Simulation summary

r2SCAN gives Ti2MoC3 (Pnma) a mean atomic volume of 10 Å³/atom.

r2SCAN gives Sm3TaO7 (C2221) a mean atomic volume of 14 Å³/atom.

r2SCAN predicts that Bi4Al7CrO18 (P2) has a mean atomic volume of 12 Å³/atom.

HSE06+D3 gives NaGe2N3 (Cmc21) a mean atomic volume of 12 Å³/atom.